Simulation summary

Sr2FePdO6 (space group R-3) by r²SCAN -> shear modulus G 40 GPa, Young's modulus of elasticity 110 GPa
orthorhombic chromium tetraboride (space group Pnnm) by r²SCAN -> shear modulus G 281 GPa, Young's modulus of elasticity 632 GPa
Ta4GaC3 (space group P63/mmc) by r²SCAN -> shear modulus G 158.2 GPa, Young's modulus of elasticity 393 GPa
tetragonal titanium molybdenum nitride (Ti4MoN4) (space group I4/m) by r²SCAN -> shear modulus G 177 GPa, Young's modulus of elasticity 436 GPa
hexagonal HfCoGa intermetallic (space group P-62m) by r²SCAN -> shear modulus G 78 GPa, Young's modulus of elasticity 200 GPa
Ni5SiO4(BO3)2 (space group Pnma) by r2SCAN+U -> shear modulus G 92 GPa, Young's modulus of elasticity 239 GPa
orthorhombic lead hafnium sulfide (PbHfS3) (space group Pnma) by r²SCAN -> shear modulus G 21 GPa, Young's modulus of elasticity 51 GPa
hexagonal barium thorium nitride (BaThN2) (space group P63/mmc) by r²SCAN -> shear modulus G 50 GPa, Young's modulus of elasticity 131 GPa